Q: What does rev-vdW-DF2 give for IrBiS in Pca21 (remark: doubtful: it includes the strain energy of another functional's geometry)?
A: The E_form is -0.2 eV per atom.